Calculated properties

crystal; case; theory; remark; ΔE_ads for the molecularly adsorbed state (negative = stable) [eV]
clean (100)-oriented TiN surface; "MoF6 adsorbed on a full inhibitor layer of bis(dimethylamino)dimethylsilane (bound by SiMe2(NMe2)2 → SiC4H12N* + C2H6N*; 1.1 per nm²), less one molecule per cell,, supercell area of 1.78 nm²"; optB88-vdW//r2SCAN+rVV10; not checked against measurements; -4.90
bare tungsten(110); "HfCl4 adsorbed on a full inhibitor layer of 3-hexyne (bound by hexyne → C6H9* + ½ H2; 3.4 per nm²), less one molecule per cell,, supercell area of 1.48 nm²"; r2SCAN+rVV10; not checked against measurements; -0.62
a-SiO2 with an OH site density of 4.1 sites/nm²; "tricarbonyl(trimethylenemethane)ruthenium adsorbed on a full inhibitor layer of 1,3-dimethylimidazol-2-ylidene (bound by IMe + H* → C5H9N2*; 0.7 per nm²), supercell area of 1.45 nm²"; HSE06-D3(BJ)//r2SCAN+rVV10; "not checked against measurements; one patch of a glass that a learned potential made; the slab has a lower form"; -0.73
bare ruthenium(0001); "bis(cyclopentadienyl)ruthenium adsorbed on a full inhibitor layer of trimethoxy(propyl)silane (bound by Si(nPr)(OMe)3 → SiC6H15O3* + ½ H2; 1.9 per nm²), less one molecule per cell,, supercell area of 1.57 nm²"; optB88-vdW//r2SCAN+rVV10; "not checked against measurements; it binds more strongly between the inhibitors"; -1.16
amorphous HfO2 with 6.7 OH per nm²; WCl5 adsorbed, 1.19 nm² cell; rev-vdW-DF2//r2SCAN+rVV10; "not checked against measurements; includes a rearrangement of the surface; one patch of a glass that a learned potential made"; -2.57
bare copper(100); H2 adsorbed, supercell area of 1.01 nm²; RPBE//r2SCAN+rVV10; not checked against measurements; 0.26
non-crystalline Si3N4 with 4.3 surface NH2 and 4.3 surface NH per square nanometer; "(cyclopentadienyl)trimethoxohafnium adsorbed on a full inhibitor layer of acetic acid (bound by AcOH + NH2* → C2H3O2* + NH3; 4.3 per nm²), less one molecule per cell,, supercell area of 1.16 nm²"; r2SCAN+rVV10; "not checked against measurements; one patch of a glass that a learned potential made; the slab has a lower form"; -1.01
amorphous Si2N2O slab bearing NH2 (1.7 nm⁻²), OH (3.4 nm⁻²) and NH (3.4 nm⁻²); "MoCl5 adsorbed on a full inhibitor layer of (dimethylamino)trimethylsilane (bound by SiMe3(NMe2) + H* → SiC3H9* + C2H7N; 2.5 per nm²), supercell area of 1.18 nm²"; HSE06-D3(BJ)//r2SCAN+rVV10; "not checked against measurements; its electronic state is in doubt; one patch of a glass that a learned potential made; the slab has a lower form"; -0.53
(2×1)-reconstructed Si(100) with each dimer capped by one NH2 and one H (NH2 groups all on the same side of the row); aniline adsorbed, supercell area of 1.18 nm²; r2SCAN+rVV10; not checked against measurements; -0.65
bare molybdenum(110); "(diisopropylamino)silane adsorbed on a full inhibitor layer of butanethiol (bound by BuSH → C4H9S* + ½ H2; 5.9 per nm²), less one molecule per cell,, supercell area of 1.54 nm²"; optB88-vdW//r2SCAN+rVV10; not checked against measurements; -0.66
a-Al2O3 with an OH site density of 7.2 sites/nm²; "MoO2Cl2 adsorbed on a full inhibitor layer of aniline (bound by aniline + OH* → C6H6N* + H2O; 4.5 per nm²), supercell area of 1.11 nm²"; r2SCAN+rVV10; "not checked against measurements; one patch of a glass that a learned potential made; the slab has a lower form"; -0.31
bare cobalt(0001); pentakis(dimethylamido)tantalum adsorbed, supercell area of 0.84 nm²; rev-vdW-DF2//r2SCAN+rVV10; "this method missed its lab check on desorption; crowded by its periodic images"; -1.18